1. Rb3Bi3Te2SSe3 in #8: PBEsol lowest q = 0 optical phonon frequency ν_opt (minus sign if imaginary) 42.96 cm-1
2. ordered Sc0.75Ga0.25N in #139, pressure: 7.5 GPa: HSE06 computed minimum vertical band gap 1.580 eV